Calculated properties

compound	symmetry	case	method	ionization potential [eV]
perovskite SrHfS3	Pnma	(100) surface, 3.5 Å film	vdW-DF3-opt1	5.28